Simulation summary

DFT-PBEsol predicts that AuGeAs2 (space group #12) has a distance from germanium to the closest atom in its first coordination shell of 2.722 Å and a longest Ge bond length in the first coordination shell of 2.768 Å.